Computed values

* periclase (magnesia), boron incorporated on the magnesium sublattice, charge 0, spin 1/2, about C3v symmetry, nucleus: Mg with 6 O at 1.96 to 2.13 Å, 4.7 Å from the atom with the most spin, mean of 3 alike: DFT-HSE06 (remark: the isotropic part lacks core polarization) principal ²⁵Mg hyperfine value (smallest in size) -2.87 MHz, principal ²⁵Mg hyperfine value (middle in size) -2.87 MHz, principal ²⁵Mg hyperfine value (largest in size) -3.37 MHz